DFT results

Formula & Symmetry & Functional & Remark & E_mix (ref. Ca3Al2As4 and Ca3Ga2As4, both C2/c) [meV per atom] \\
\hline
Ca3AlGaAs4 & C2 & DFT-LDA & doubtful: it includes the strain energy of another functional's geometry & 0.308 \\